Computed values

Formula  Symmetry  Case  Method  Remark  Result
WTi3Si8  C222, orthorhombic  neutral titanium vacancy defect (site 1 of 2), 24 atoms/cell  r2SCAN  -  density of states within about 0.4 eV of the Fermi level 0.300 states/eV per atom
silver indium diselenide (AgInSe2)  R-3m, rhombohedral  substitutional scandium on the indium site, 1 of 7 replaced  HSE06  -  density of states within about 0.4 eV of the Fermi level 0.088 states/eV per atom
InIr2Sc  Fm-3m, cubic  -  r2SCAN  doubtful: the average over energy may be far from the value at the Fermi level itself, and can even change the other way  density of states within about 0.4 eV of the Fermi level 0.301 states/eV per atom
Mo4TaCN4  P3m1, trigonal  neutral tantalum on the molybdenum site (site 1 of 4), 40 atoms/cell  PBEsol  -  density of states within about 0.4 eV of the Fermi level 0.374 states/eV per atom
Zn4AgAuCu  P2/m, monoclinic  -  PBEsol  -  density of states within about 0.4 eV of the Fermi level 0.250 states/eV per atom
Co3Zr2Si5  C2/c, monoclinic  -  PBEsol  -  density of states within about 0.4 eV of the Fermi level 0.360 states/eV per atom; spin polarisation near the Fermi level -1.92 %; largest spin moment on one atom 0.276 μB
BaAu11Zn  P-1  neutral Au vacancy (next to 11 Au, 1 Ba and 1 Zn), 26-atom cell  HSE06  -  density of states within about 0.4 eV of the Fermi level 0.232 states/eV per atom
SnIr6Sc5  C2/m, monoclinic  substitutional titanium on the scandium site (site 2 of 3), 1 of 10 replaced  r2SCAN+SOC  -  density of states within about 0.4 eV of the Fermi level 0.299 states/eV per atom